## rorisite (CaFCl) (space group P4/nmm), +2.4% biaxial strain in the (001) plane
r2SCAN results
lowest optical phonon at the zone centre (negative if imaginary): 127.7 cm⁻¹

## RhSi2Zn (space group P4/nmm)
PBEsol results
elastic constant C33: 322.2 GPa
elastic constant C44: 20.56 GPa
Poisson's ratio (Hill average): 0.381
longitudinal speed of sound in a polycrystal: 5.449 km/s
transverse speed of sound in a polycrystal: 2.387 km/s
elastic Debye temperature: 330.2 K